Simulation summary

crystal; space group; system; functional; remark; energy per atom referenced to the Imm2 atomic arrangement [meV/atom]
Cu2SiSe3; Cm; Cm order with 50% unlike pairs; WC; doubtful: it includes the strain energy of another functional's geometry; 82.95